Computed values

| crystal | space group | theory | formation enthalpy [eV per atom] |
|---|---|---|---|
| Fe3Sb2 | R-3m | r2SCAN+rVV10 | 0.06 |
| VWSi2 | P21 | DFT-r2SCAN | -0.33 |